Simulation summary

Q: What does PET-MAD-S 1.6 (machine-learned potential) give for YSAt (P2_1/m)?
A: The atomic volume is 36 Å3/atom.

Q: What does PET-OMat-S (machine-learned potential) give for Cu3Ni (Fm-3m)?
A: The atomic volume is 12 Å3/atom.

Q: What does r2SCAN meta-GGA give for Ta2NbB4 (Immm) (lattice fixed to that of Ta2VB4)?
A: The density of states within about 0.2 eV of the Fermi energy is 0.244 states/eV per atom.

Task: estimate the DFT (PBEsol) result for 15R-ZnS (R3m) (under biaxial strain of -0.8% in the (0001) plane).
Answer: computed band gap 2.1 eV
In experiments on unstrained ZnS (sphalerite, F-43m), the band gap is 3.6 eV.

Q: What does r2SCAN meta-GGA give for TaSiC2 (Pmn2_1)?
A: The λe-ph is 0.557 and the electronic mean free path ℓ at room temperature is 3.403 nm.

Task: estimate the HSE06 hybrid DFT result for BaMgAsBr (P4/nmm) (-1% biaxial strain in the (110) plane) (remark: without LO-TO splitting).
Answer: highest Γ-point phonon frequency 272 cm-1

Q: What does DFT (PBEsol) give for TiCrRu5Ir (Amm2)?
A: The atomic volume is 13 Å3/atom.

Q: What does r2SCAN meta-GGA give for Pd2CuIn (P4/mmm)?
A: The E_f is -0.4 eV per atom.